DFT results

[DFT (PBEsol)] zinc-blende tantalum(IV) carbide (110), 5.1 Å thick film: surface energy = 2.4 J/m² [experimental value: TaC (phase not stated): mean surface energy = 1.29 J/m² (1373 K)]
[PET-OMat-S (machine-learned potential)] orthorhombic palladium monogermanide (010), 5.4 Å thick film: surface energy = 0.9 J/m²